Calculated properties

Within r2SCAN+U, BiMn2O6Sc (space group R3) is found to have an effective density of valence states at 300 K of 5.9e+19 per cm³, a distance to the next valence band of its spin of 0.25 eV and a distance to the valence top of the other spin of 0.93 eV.
O8PbPuV2 (space group C2/m) was studied in DFT-r2SCAN, where its effective density of valence states at 300 K equals 5.3e+20 per cm³, its distance to the next valence band of its spin equals 0.18 eV and its distance to the valence top of the other spin equals 0.88 eV.
Within r2SCAN+rVV10, C8H12CuN6O4 (space group P-1) is found to have an effective density of valence states at 300 K of 4.5e+20 per cm³, a distance to the next valence band of its spin of 0.00 eV and a distance to the valence top of the other spin of 0.68 eV.
Within r2SCAN+U, AmCr4La3O12 (space group Pm) is found to have an effective density of valence states at 300 K of 7.4e+20 per cm³, a distance to the next valence band of its spin of 0.03 eV and a distance to the valence top of the other spin of 0.65 eV.
F4MnN2 (space group C2/m) was studied in r2SCAN+U+rVV10, where its effective density of valence states at 300 K equals 3.6e+20 per cm³, its distance to the next valence band of its spin equals 0.08 eV and its distance to the valence top of the other spin equals 0.45 eV.
Br5CeNd (space group P21/m) was studied in r2SCAN+rVV10, where its effective density of valence states at 300 K equals 3.7e+20 per cm³, its distance to the next valence band of its spin equals 0.00 eV and its distance to the valence top of the other spin equals 2.97 eV.
Na3Gd(BO3)2 (space group P21/c) was studied in DFT-r2SCAN, where its effective density of valence states at 300 K equals 1.5e+20 per cm³, its distance to the next valence band of its spin equals 0.00 eV and its distance to the valence top of the other spin equals 0.16 eV.
NH4NiGa2(PO4)3·2H2O (space group C2/c) was studied in r2SCAN+U, where its effective density of valence states at 300 K equals 1.8e+20 per cm³, its distance to the next valence band of its spin equals 0.00 eV and its distance to the valence top of the other spin equals 0.14 eV.
Sr2YbMoO6 (space group P21/c) was studied in r2SCAN+U, where its effective density of valence states at 300 K equals 1.7e+20 per cm³, its distance to the next valence band of its spin equals 0.00 eV and its distance to the valence top of the other spin equals 1.38 eV.
Br6Li2Nb (space group R-3) was studied in r2SCAN+rVV10, where its effective density of valence states at 300 K equals 1.6e+20 per cm³, its distance to the next valence band of its spin equals 1.64 eV and its distance to the valence top of the other spin equals 1.68 eV.
NbO4V (space group C2) was studied in r2SCAN+U, where its effective density of valence states at 300 K equals 2.3e+19 per cm³, its distance to the next valence band of its spin equals 0.56 eV and its distance to the valence top of the other spin equals 2.46 eV.
Within r2SCAN+U, O12P3TiWZn (space group R3c) is found to have an effective density of valence states at 300 K of 4.1e+20 per cm³, a distance to the next valence band of its spin of 0.00 eV and a distance to the valence top of the other spin of 2.70 eV.
Within DFT-r2SCAN, Ce4S10U (space group I4/m) is found to have an effective density of valence states at 300 K of 8.8e+19 per cm³, a distance to the next valence band of its spin of 0.07 eV and a distance to the valence top of the other spin of 0.82 eV.
Ac6O12Os (space group R-3) was studied in DFT-r2SCAN, where its effective density of valence states at 300 K equals 3.9e+20 per cm³, its distance to the next valence band of its spin equals 0.00 eV and its distance to the valence top of the other spin equals 1.07 eV.
Within r2SCAN+U, CoNa2O8SrV2 (space group P21/c) is found to have an effective density of valence states at 300 K of 7.4e+20 per cm³, a distance to the next valence band of its spin of 0.00 eV and a distance to the valence top of the other spin of 0.17 eV.
NiO9P2W (space group Pnma) was studied in r2SCAN+U, where its effective density of valence states at 300 K equals 2.1e+20 per cm³, its distance to the next valence band of its spin equals 0.00 eV and its distance to the valence top of the other spin equals 0.18 eV.
F6FeFrMn (space group Imma) was studied in r2SCAN+U, where its effective density of valence states at 300 K equals 6.4e+19 per cm³, its distance to the next valence band of its spin equals 0.60 eV and its distance to the valence top of the other spin equals 2.77 eV.
O3PuTl (space group Fd-3m) was studied in DFT-r2SCAN, where its effective density of valence states at 300 K equals 3.8e+20 per cm³, its distance to the next valence band of its spin equals 0.00 eV and its distance to the valence top of the other spin equals 1.43 eV.
Within r2SCAN+U, F6MnSr (space group R-3) is found to have an effective density of valence states at 300 K of 9.4e+20 per cm³, a distance to the next valence band of its spin of 0.03 eV and a distance to the valence top of the other spin of 0.32 eV.
Within r2SCAN+rVV10, BeCsTe3V (space group P21/m) is found to have an effective density of valence states at 300 K of 1.1e+19 per cm³, a distance to the next valence band of its spin of 0.10 eV and a distance to the valence top of the other spin of 0.21 eV.
CoMn2O12P3 (space group P-1) was studied in r2SCAN+U, where its effective density of valence states at 300 K equals 8.5e+19 per cm³, its distance to the next valence band of its spin equals 0.58 eV and its distance to the valence top of the other spin equals 0.03 eV.
Mo2O12P3 (space group P1) was studied in r2SCAN+U, where its effective density of valence states at 300 K equals 1.9e+20 per cm³, its distance to the next valence band of its spin equals 0.05 eV and its distance to the valence top of the other spin equals 1.47 eV.
Within DFT-r2SCAN, CuKS4U (space group P-1) is found to have an effective density of valence states at 300 K of 5.3e+20 per cm³, a distance to the next valence band of its spin of 0.00 eV and a distance to the valence top of the other spin of 0.01 eV.
Na3Cr3USe8 (space group R-3m) was studied in DFT-r2SCAN, where its effective density of valence states at 300 K equals 2.6e+20 per cm³, its distance to the next valence band of its spin equals 0.00 eV and its distance to the valence top of the other spin equals 0.83 eV.
TlCuPuS3 (space group Cmcm) was studied in DFT-r2SCAN, where its effective density of valence states at 300 K equals 1.7e+20 per cm³, its distance to the next valence band of its spin equals 0.06 eV and its distance to the valence top of the other spin equals 0.24 eV.
Cs2MnNaO4 (space group P21/m) was studied in r2SCAN+U, where its effective density of valence states at 300 K equals 3.4e+20 per cm³, its distance to the next valence band of its spin equals 0.00 eV and its distance to the valence top of the other spin equals 1.20 eV.
NiS2O6F2 (space group P-3) was studied in r2SCAN+U+rVV10, where its effective density of valence states at 300 K equals 5.7e+20 per cm³, its distance to the next valence band of its spin equals 0.15 eV and its distance to the valence top of the other spin equals 0.33 eV.
Al2H8Mn9O32Si8 (space group P-1) was studied in r2SCAN+U, where its effective density of valence states at 300 K equals 6.2e+20 per cm³, its distance to the next valence band of its spin equals 0.13 eV and its distance to the valence top of the other spin equals 0.13 eV.
BaNiO6Re (space group C2) was studied in r2SCAN+U, where its effective density of valence states at 300 K equals 1.8e+20 per cm³, its distance to the next valence band of its spin equals 0.46 eV and its distance to the valence top of the other spin equals 0.37 eV.
Sr3Gd4O9 (space group R3) was studied in DFT-r2SCAN, where its effective density of valence states at 300 K equals 2.9e+20 per cm³, its distance to the next valence band of its spin equals 0.05 eV and its distance to the valence top of the other spin equals 0.05 eV.
SrCuZn2F8 (space group Cmmm) was studied in DFT-r2SCAN, where its effective density of valence states at 300 K equals 4.8e+20 per cm³, its distance to the next valence band of its spin equals 1.08 eV and its distance to the valence top of the other spin equals 0.70 eV.
Within DFT-r2SCAN, CsO8PdS2 (space group P-1) is found to have an effective density of valence states at 300 K of 7.1e+20 per cm³, a distance to the next valence band of its spin of 0.22 eV and a distance to the valence top of the other spin of 0.07 eV.